ωB97M-V//ωB97X-D3(BJ) gives gaseous Ga(NEt2)2 (name: bis(diethylamido)gallium) a Ga 4s share of the extra electron's orbital in the relaxed anion of 31 %, a N 2p share of the extra electron's orbital in the relaxed anion of 29 %, a Ga 4p share of the extra electron's orbital in the relaxed anion of 24 %, a C 2p share of the extra electron's orbital in the relaxed anion of 5 %, a H 1s share of the extra electron's orbital in the relaxed anion of 4 % and a root-mean-square radius of the extra electron's orbital in the relaxed anion of 2.2 Å.

ωB97M-V//ωB97X-D3(BJ) predicts that gaseous GaMe(OiPr) (name: isopropoxo(methyl)gallium) has a Ga 4s share of the extra electron's orbital in the relaxed anion of 32 %, a Ga 4p share of the extra electron's orbital in the relaxed anion of 29 %, a C 2p share of the extra electron's orbital in the relaxed anion of 18 %, a O 2p share of the extra electron's orbital in the relaxed anion of 6 %, a H 1s share of the extra electron's orbital in the relaxed anion of 4 % and a share of the extra electron's orbital in the relaxed anion that lies outside the free atoms' occupied shells of 7 %.

ωB97M-V//ωB97X-D3(BJ) gives gaseous GaF(OH) (name: fluoro(hydroxo)gallium) a Ga 4s share of the extra electron's orbital in the relaxed anion of 50 %, a Ga 4p share of the extra electron's orbital in the relaxed anion of 17 %, a O 2p share of the extra electron's orbital in the relaxed anion of 15 %, a F 2p share of the extra electron's orbital in the relaxed anion of 8 %, a share of the extra electron's orbital in the relaxed anion that lies outside the free atoms' occupied shells of 6 % and a root-mean-square radius of the extra electron's orbital in the relaxed anion of 1.8 Å.

ωB97M-V//ωB97X-D3(BJ) predicts that gaseous GaCl2 (name: gallium dichloride) has a Ga 4s share of the extra electron's orbital in the relaxed anion of 43 %, a Cl 3p share of the extra electron's orbital in the relaxed anion of 40 %, a Ga 4p share of the extra electron's orbital in the relaxed anion of 14 % and a root-mean-square radius of the extra electron's orbital in the relaxed anion of 2.1 Å.